Computed values

A Cu interstitial paired with Sc substituting for Hf (Cuᵢ–Sc_{Hf}) in monoclinic hafnium oxide (spin magnetic moments of 0 and 1 μB in charge states 0 and -1, respectively, metastable in charge state 0) was studied in r²SCAN (remark: one charge is never the lowest (negative U); from an extrapolated curve; such barriers missed their lab check, and real ones can be far lower), where its electron capture barrier E_b (classical, CCD, initial charge state q = 0) equals 0.14 eV and its Marcus barrier for conduction-band electron capture by the 0 charge state equals 0.15 eV.